Simulation summary

Within rev-vdW-DF2, BO on Mo(110) is found to have a shortest bond from adsorbate B to surface Mo of 2.11 Å, a shortest bond from adsorbate O to surface Mo of 2.25 Å and a B-O bond length within the adsorbate of 1.33 Å.